YbPd2Pt (P4/mmm) (+1.6% biaxial strain in the (001) plane, other dimensions held) was studied in SevenNet-0 (machine-learned potential), where its E(ε) − E(0) equals 6.950 meV/atom and its average in-plane stress (σ_xx + σ_yy)/2 (tensile > 0) equals 3.945 GPa.
Within GFN1-xTB (tight binding), Pb4SnSe2Te3 (Imm2, No. 44) (under biaxial strain of +3% in the (010) plane) is found to have an E(ε) − E(0) of 35.77 meV/atom and an average in-plane stress (σ_xx + σ_yy)/2 (tensile > 0) of 5.502 GPa.
SrPb5Te6 (C2/m, No. 12) (under biaxial strain of -1.5% in the (001) plane) was studied in DFT-PBEsol, where its E(ε) − E(0) equals 2.697 meV/atom and its average in-plane stress (σ_xx + σ_yy)/2 (tensile > 0) equals -0.847 GPa.
CrV3P4 (Pm, No. 6) (under biaxial strain of +1% in the (001) plane) was studied in PET-MAD-S 1.6 (machine-learned potential), where its E(ε) − E(0) equals 2.250 meV/atom and its average in-plane stress (σ_xx + σ_yy)/2 (tensile > 0) equals 2.738 GPa.
Within SevenNet-0 (machine-learned potential), Ba2InP2 (Cmc21, No. 36) (under biaxial strain of +0.5% in the (001) plane) (remark: doubtful: it relaxed to a cell whose proportions differ from the given one's by over 8%) is found to have an E(ε) − E(0) of 0.298 meV/atom and an average in-plane stress (σ_xx + σ_yy)/2 (tensile > 0) of 0.275 GPa.
Within MACE-MPA-0 (machine-learned potential), BaTi2AlO6 (Cm, No. 8) (-2% axial strain in the [001] direction) is found to have an E(ε) − E(0) of 3.918 meV/atom and a uniaxial stress σ (positive in tension) of -5.544 GPa.
anatase (TiO2) (-1.5% axial strain in the [100] direction) was studied in rigid-ion Morse (force field), where its E(ε) − E(0) equals 2.000 meV/atom and its uniaxial stress σ (positive in tension) equals -3.758 GPa.
Within PET-MAD-S 1.6 (machine-learned potential), TiNiGe (P-62m, No. 189) (biaxially strained by +1.6% in the (10-10) plane, cell otherwise fixed) is found to have an E(ε) − E(0) of 7.512 meV/atom and an average in-plane stress (σ_xx + σ_yy)/2 (tensile > 0) of 5.267 GPa.
Within DFT (LDA), α-PbO (P4/nmm) (+2% uniaxial strain along [110]) is found to have an E(ε) − E(0) of 3.140 meV/atom and a uniaxial stress σ (positive in tension) of 2.676 GPa.
Sr2PtAl (R3m, No. 160) (under biaxial strain of +2.4% in the (0001) plane) was studied in DFT-r2SCAN (remark: doubtful), where its E(ε) − E(0) equals 8.738 meV/atom.
Within PET-MAD-S 1.6 (machine-learned potential), WTiO4 (I41md) (+0.8% biaxial strain in the (001) plane) is found to have an E(ε) − E(0) of 1.588 meV/atom and an average in-plane stress (σ_xx + σ_yy)/2 (tensile > 0) of 2.982 GPa.
delafossite ScCuO2 (R-3m, No. 166) (under biaxial strain of +3% in the (0001) plane) was studied in PBEsol+U, where its E(ε) − E(0) equals 15.04 meV/atom and its average in-plane stress (σ_xx + σ_yy)/2 (tensile > 0) equals 6.376 GPa.
D019 WCo3 (P63/mmc) (+2.4% biaxial strain in the (0001) plane, other dimensions held) was studied in PET-OMat-S (machine-learned potential), where its E(ε) − E(0) equals 24.11 meV/atom and its average in-plane stress (σ_xx + σ_yy)/2 (tensile > 0) equals 13.50 GPa.
V3Fe4 (I4/mmm, No. 139) (biaxially strained by +2% in the (001) plane, cell otherwise fixed) was studied in PET-OMat-S (machine-learned potential), where its E(ε) − E(0) equals 11.99 meV/atom and its average in-plane stress (σ_xx + σ_yy)/2 (tensile > 0) equals 7.734 GPa.
Fe7Sn (I4/mmm, No. 139) ([001] axis strained by -3%, remaining dimensions unchanged) was studied in DFT-PBEsol, where its E(ε) − E(0) equals 7.912 meV/atom and its uniaxial stress σ (positive in tension) equals -6.696 GPa.
Within r2SCAN+rVV10, FrAgSnCl2F4 (C2, No. 5) (under biaxial strain of +0.8% in the (001) plane) is found to have an E(ε) − E(0) of 0.324 meV/atom and an average in-plane stress (σ_xx + σ_yy)/2 (tensile > 0) of 0.245 GPa.